DFT results

Formula	Theory	Remark	Adsorption energy from the isolated gas-phase atom, surface-incorporated or rearranged configuration [eV]
isolated Y adatom on clean β-Si3N4(0001)	HSE06+D3(BJ)//r²SCAN+rVV10	the same calculation in r2SCAN+rVV10 missed its lab check on metal adatoms; the surface is metastable, as it has a lower form; one such structure, met by chance	-7.980
single Cu adatom at an A step (with a square microfacet) of Zn(0001)	r²SCAN+rVV10	this method missed its lab check on metal adatoms; one such structure, met by chance	-3.703
one Ni adatom on monolayer WSe2 stretched biaxially by 3%	r²SCAN+rVV10	this method missed its lab check on metal adatoms; one such structure, met by chance	-3.155
a single V adatom on Cu(110)	r²SCAN+rVV10	this method missed its lab check on metal adatoms; one such structure, met by chance	-3.705
isolated Hf atom adsorbed at the B-type ledge of Au(111) (triangular microfacet geometry)	r²SCAN+rVV10	this method missed its lab check on metal adatoms; one such structure, met by chance	-8.308
a single W adatom on Al(111) with Ru in a quarter of its top layer	r²SCAN+rVV10	this method missed its lab check on metal adatoms; probably depends on the cell's size; functionals disagree on its spin; the added element's arrangement is assumed; one such structure, met by chance	-7.278
a single Ru adatom at a close-packed step of Ag(100)	r²SCAN+rVV10	this method missed its lab check on metal adatoms; one such structure, met by chance	-3.839
single Os adatom on clean InAs(110)	r²SCAN+rVV10	this method missed its lab check on metal adatoms; one such structure, met by chance	-5.035
adsorbed V monomer on clean NiSi(010) (Miller indices referred to the Pnma cell with shortest edge b)	r²SCAN+rVV10	this method missed its lab check on metal adatoms; functionals disagree on its spin; the thin slab distorts; the surface is metastable, as it has a lower form; one such structure, met by chance	-5.157